PBEsol predicts that RuNbCN [Amm2, no. 38] has a lowest optical phonon at the zone centre (negative if imaginary) of -90.91 cm⁻¹.
Experimentally, Mg2Ge (Fm-3m) has a formation enthalpy of -115 kJ/mol (CaF2 type (C1), 298 K). RPA@r2SCAN gives antifluorite Mg₂Ge a formation energy of -0.4 eV per atom.
r2SCAN+SOC predicts that TaNi [P4/nmm] (+1.5% biaxial strain in the (001) plane, other dimensions held) has a density of states within about 0.2 eV of the Fermi level of 0.527 states/eV per atom, a mean Fermi velocity of 4.455 10⁵ m/s, an energy relative to the unstrained cell of 9.631 meV/atom and a mean in-plane stress, positive in tension of 6.977 GPa.
HSE06 predicts that Ba2CuAl7 [P-4m2] has a calculated band gap of 0.0 eV.
HSE06 predicts that Hg₂Zn₃Se₄Te [R3m, no. 160] (at 4 GPa) has a calculated smallest direct gap of 0.755 eV.
PET-OMat-S+D3(BJ) (machine-learned potential) gives BaWSe₄ [I4₁/amd, no. 141] a volume of 35 Å³ per atom.
Stillinger-Weber (force field) gives Zn₃CdHg₂Se₄Te₂ [Cm, no. 8] a transverse speed of sound in a polycrystal of 1.860 km/s and an elastic Debye temperature of 207.4 K.
r²SCAN predicts that Mg₄SnSe₂Te₃ [R3m, no. 160] (biaxially strained by +2% in the (0001) plane) has an energy relative to the unstrained cell of 6.175 meV/atom and a mean in-plane stress, positive in tension of 1.910 GPa.
PBEsol gives antiperovskite Sr3SnO [Pm-3m] (-1.2% biaxial strain in the (001) plane) a lowest optical phonon at the zone centre (negative if imaginary) of 84.14 cm⁻¹.
rev-vdW-DF2 gives CoV2S6 [C2/m] (on the lattice of MnV2S6) a net magnetic moment of 0.1 μB per atom.
GFN1-xTB (tight binding) predicts that GaAl3As3Sb [Cm] (-0.5% biaxial strain in the (100) plane) (remark: without LO-TO splitting) has a highest zone-center phonon frequency of 363 cm⁻¹.
r²SCAN predicts that Sr₄GeS₅ [I4, no. 79] (at 1 GPa) has a lowest optical phonon at the zone centre (negative if imaginary) of -36.35 cm⁻¹.